Calculations on S in place of Si at the interface of Ti5Si3(0001) on Si(111) (1.95×10¹⁴ per cm²) with HSE06 (remark: another sort of site lies lower; the contact is strongly strained; a lone dopant may differ; an idealized interface; the same calculation in r2SCAN failed its lab check) yield a total energy with the impurity replacing Si in the interior of Si minus that with it at the main interface site of 2.97 eV, a dopant energy on the Si lattice site in the third Si atomic layer from the interface, relative to the primary interface site of 2.22 eV, an energy change on moving the impurity from the main interface site to the Si site in the second atomic layer of Ti5Si3 of 0.00 eV, an energy of an interstitial at the interface relative to the main interface site of -0.83 eV and an energy at the Si site in bulk Ti5Si3 relative to the main interface site of 1.57 eV. With r2SCAN+rVV10 with HSE06 band edges, we obtain for TmIn3(110)/Al6Ge5(10-11) (remark: this method failed a lab check: a barrier's change between two metals on one substrate; 4f levels left out) an n-SBH of 0.48 eV and a p-SBH of 0.33 eV.